Simulation summary

PBEsol predicts that the (100) surface of AgAu2Pd6 (No. 12) (8.4 Å thin film) has a γ_surf of 1.84 J/m^2.
vdW-DF2 predicts that a (101)-oriented film of In2Co (≈8 Å thick, Co → Fe substitution at the outermost Co sites) has a N(E) within ~0.2 eV of EF of 0.807 states/eV per atom, a near-EF spin polarization of -29.49 % and a maximum atom-resolved spin moment of 1.974 μB.
HSE06 predicts that neutral Sc on the Rh site (Sc_Rh) (site 1 of 3) in Rh4ScLa2P3 (No. 115) (30-atom host supercell) has a N(E) within ~0.4 eV of EF of 0.347 states/eV per atom.
r2SCAN gives a (110)-oriented film of HgPt (approximately 8 Å thick) a computed band gap of 0.00 eV.
r2SCAN predicts that C at the N position (C_N) (site 6 of 7) in Cr3Ti2Hf2N7 (No. 160) (doped with 4.76% carbon) (remark: doubtful) has an a of 3.075 angstrom, a unit cell dimension c of 50.76 angstrom, an average distance from the impurity site to the 6 nearest atoms of 2.107 angstrom and a relative change in volume per atom of 0.341 %.
optB88-vdW predicts that Au substituting for Hf in 1T-HfS2 (P-3m1) (1 in 9) has a total magnetization of the cell of 1 μB and a maximum atom-resolved spin moment of 0.260 μB.
LDA predicts that Bi at the S position (Bi_S) (site 2 of 3) in ScNaP2S6 (No. 43) (on 1 of 24 sublattice sites) has a total magnetization of the cell of 1.001 μB and a maximum atom-resolved spin moment of 0.342 μB.
HSE03 predicts that Ge at the Si position (Ge_Si) in PdSc6Si2 (No. 157) (on 1 of 6 sublattice sites) (remark: doubtful: the cells may differ in a second way, such as a distortion that only some of them made, so their differences needn't come from the stated change) has a N(E) within ~0.4 eV of EF of 0.893 states/eV per atom.
r2SCAN+rVV10 predicts that the (001) surface of NiScMg (No. 63) (7.5 Å thin film) has a N(E) within ~0.2 eV of EF of 0.860 states/eV per atom.
HSE06 predicts that Fe12CoNi3 (Pm-3m) (remark: doubtful: it includes the strain energy of another functional's geometry) has a formation enthalpy of -0.13 eV/atom.
PBEsol+DMFT predicts that the (110) surface of TiAgAl2 (P4mm) (4.2 Å film) has a maximum dynamically screened moment of a d shell in the paramagnetic state of 0.766 μB, a highest instantaneous on-site magnetic moment of the d electrons of 1.798 μB and a quasiparticle mass renormalization of 1.798.
r2SCAN+rVV10 gives Rh14SiGe (Fmm2) a N(E) within ~0.4 eV of EF of 1.233 states/eV per atom.